Formula  Space group  Functional  Result
FrEuI3  Cmcm, #63  r2SCAN+rVV10  hole mass along the a-axis 25 mₑ; c-axis hole mass m_h,c 30 mₑ
copper hydrogen phosphate  R-3, #148  DFT-r2SCAN  c-axis hole mass m_h,c 5.3 mₑ
C18H28Br2  P-1  r2SCAN+rVV10  m_h* (15° from c) 6.7 mₑ; m_h* (18° from a*) 14 mₑ; hole effective mass at 13° from the normal to the ac plane 29 mₑ
Ca4Ce3PuN8  R-3m, #166  DFT-r2SCAN  effective mass of holes in the a–b plane 1.2 mₑ; c-axis hole mass m_h,c 4.4 mₑ
RbYGeS3  P2_1/m, #11  r2SCAN+rVV10  m_h* (∥ b) 0.40 mₑ; hole effective mass along [101] 1.9 mₑ
La3PuO8  Cmcm, #63  DFT-r2SCAN  c-axis hole mass m_h,c 2.8 mₑ; m_h* (∥ b) 4.9 mₑ; hole mass along the a-axis 6.2 mₑ
Li3MnFe2(BO3)3  P1, #1  r2SCAN+U  hole mass along the a-axis 26 mₑ
CaNi2F6  P-31m, #162  r2SCAN+U  effective mass of holes in the a–b plane 26 mₑ; c-axis hole mass m_h,c 18 mₑ
TlYCo2Cl8  R-3, #148  r2SCAN+U+rVV10  effective mass of holes in the a–b plane 5.5 mₑ
Co2HAsO6  P1, #1  r2SCAN+U  m_h* (11° from c) 6.1 mₑ; hole effective mass m_h* at 15° from [010] 11 mₑ; m_h* (7° from a*) 25 mₑ
C10H8CoN6O4S2  P-1, #2  r2SCAN+rVV10  hole effective mass along [11−1] 0.77 mₑ; effective mass of holes in a direction inclined at 7° to [101] 17 mₑ
K3MoO4  Pmn2_1, #31  r2SCAN+U  hole mass along the a-axis 8.3 mₑ; m_h* (∥ b) 13 mₑ; c-axis hole mass m_h,c 39 mₑ
Rb2Y2USe6  C2/m  r2SCAN+rVV10  m_h* (∥ b) 4.4 mₑ; hole mass along the a-axis 11 mₑ
ZrSnO4  C2/c, #15  DFT-r2SCAN  m_h* (17° from a*) 2.0 mₑ; m_h* (∥ b) 3.2 mₑ; m_h* (17° from c) 5.8 mₑ
AgTiTeO6  C2/c, #15  DFT-r2SCAN  m_h at 19° to the (001) plane normal 2.5 mₑ; hole effective mass at 19 degrees from the crystallographic a direction 3.4 mₑ; m_h* (∥ b) 3.5 mₑ
GeSb4S7  P-3m1, #164  r2SCAN+rVV10  effective mass of holes in the a–b plane 0.55 mₑ; c-axis hole mass m_h,c 0.54 mₑ